Calculated properties

HfO2 (space group Pca21), N on O's site next to Sc on Hf's site, charge +3, spin 1/2, on the O site with 3 Hf at a mean 2.10 Å, about C1 symmetry, nucleus: N with 2 O at 1.34 to 1.35 Å, 1 Sc at 2.29 Å and 1 Hf at 2.30 Å, part of the defect and with the most spin by HSE06 (remark: the electron may be partly the host's own) -> integrated p spin density inside the atomic PAW sphere 0.411 electrons
ZrHfO4 (space group Pc, No. 7), complex of an Y dopant on a Hf site and a missing O atom, polar orthorhombic phase, Hf and Zr in alternate (001) planes, charge 0, spin 1/2, on the O site with 2 Hf and 1 Zr at a mean 2.11 Å, about C1 symmetry, nucleus: O with 2 Zr at 2.08 to 2.19 Å, 1 Hf at 2.10 Å and 1 Y at 3.02 Å, 4.75 Å from the atom with the most spin by HSE06 -> integrated p spin density inside the atomic PAW sphere 0.013 electrons
α-Al2O3 (space group R-3c, No. 167), complex of a Mg dopant on an Al site and a Zr dopant on an Al site, charge +1, spin 1/2, about C1 symmetry, nucleus: O with 4 Al at 1.89 to 2.07 Å, 2.37 Å from the atom with the most spin by HSE06 -> integrated p spin density inside the atomic PAW sphere 0.257 electrons